Q: What does r2SCAN on r2SCAN+rVV10 geometries give for a C atom (bonded to H and 2 C, and to 2 Mo of the surface; one of 2 alike) of intact adsorbed pyrrole on uncovered (110) face of molybdenum (adsorption density 0.89 nm⁻²)?
A: The ground-state Bader charge of C is -0.33 e, the net Bader charge of the core-ionized carbon atom, core-hole charge included is -1.20 e and the adsorbate's uptake of Bader electrons in response to core ionisation (overstates the charge transfer) is 0.82.

Q: What does B3LYP-D4/C-PCM with no outer waters give for the aqueous species Co(C7H6N2)(H2O)5²⁺ (octahedral, quartet, ligand bound by 1 ring N, protonated at ring N; ligand, in any protonation state: benzimidazole)?
A: The internuclear distance between the most positively charged H and the O bonded to it is 0.971 angstrom, the zero point energy EZP is 641.0 kJ mol⁻¹ and the CN(Co) is 6.